Calculated properties

When Au1 Br1 P1 Sb1 in P3m1 (at a pressure of 1 GPa) is calculated with r²SCAN+D4, the density of states within about 0.2 eV of the Fermi level is 0.344 states/eV per atom.
When Cr1 Ge2 Si2 W1 in Amm2 is calculated with GGA-PBE (remark: doubtful), the density of states within about 0.2 eV of the Fermi level is 0.173 states/eV per atom.
We ran GGA-PBE on intermetallic Ag5CuSn2 in Pm (uniaxial strain ∥ [100]: +0.5%) and found that its density of states within about 0.2 eV of the Fermi level is 0.262 states/eV per atom.
When C2 Nb1 Si1 in R3m is calculated with GGA-PBEsol, the density of states within about 0.2 eV of the Fermi level is 0.465 states/eV per atom and the mean Fermi velocity is 3.423 10⁵ m/s.
We ran r²SCAN on Au1 H1 O2 in Pnnm (at a pressure of 10 GPa) and found that its density of states within about 0.2 eV of the Fermi level is 0.377 states/eV per atom and its enthalpy relative to the Pmn21 structure is 6.940 meV/atom.
When 1T-tantalum diselenide in P-3m1 (cell parameters taken from HfSe2) is calculated with LDA, the density of states within about 0.2 eV of the Fermi level is 0.729 states/eV per atom and the mean Fermi velocity is 3.937 10⁵ m/s.
When intermetallic BaAlPb in P-6m2 is calculated with vdW-DF2, the density of states within about 0.2 eV of the Fermi level is 0.722 states/eV per atom and the mean Fermi velocity is 4.635 10⁵ m/s.
When ytterbium scandium antimonide (YbScSb4) in Amm2 is calculated with GGA-PBE (remark: doubtful), the density of states within about 0.2 eV of the Fermi level is 0.579 states/eV per atom.
We ran optB88-vdW on Hf2Ta3N5 in R-3m (on the lattice of Hf2W3N5) and found that its density of states within about 0.2 eV of the Fermi level is 0.363 states/eV per atom.
When Si2GeC in P-4m2 is calculated with GGA-PBE, the density of states within about 0.2 eV of the Fermi level is 0.195 states/eV per atom and the mean Fermi velocity is 4.804 10⁵ m/s.
When PdAuAg6 in P4/mmm (-1.6% biaxial strain in the (001) plane) is calculated with LDA, the density of states within about 0.2 eV of the Fermi level is 0.220 states/eV per atom.
We ran PW91 on SrHfCu2Sb4 in P4mm (at 4 GPa) and found that its density of states within about 0.2 eV of the Fermi level is 0.360 states/eV per atom.
We ran LDA on PbSn in I-4m2 (at 1 GPa) and found that its density of states within about 0.2 eV of the Fermi level is 0.569 states/eV per atom and its mean Fermi velocity is 11.72 10⁵ m/s.
When niobium tungsten chromium nitride (Nb2WCrN4) in Amm2 (biaxially strained by -1% in the (001) plane) is calculated with GGA-PBEsol, the density of states within about 0.2 eV of the Fermi level is 0.381 states/eV per atom, the spin polarisation near the Fermi level is 45.33 %, the largest spin moment on one atom is 1.304 μB, the energy relative to the unstrained cell is 4.997 meV/atom and the mean in-plane stress, positive in tension is -7.782 GPa.
We ran GGA-PBE on N5 Ta1 Ti2 V1 Zr1 in Imm2 and found that its density of states within about 0.2 eV of the Fermi level is 0.512 states/eV per atom, its spin polarisation near the Fermi level is 17.41 % and its largest spin moment on one atom is 1.070 μB.
We ran PBE+SOC on intermetallic CuAl3 in I4/mmm and found that its density of states within about 0.2 eV of the Fermi level is 0.339 states/eV per atom and its mean Fermi velocity is 12.73 10⁵ m/s.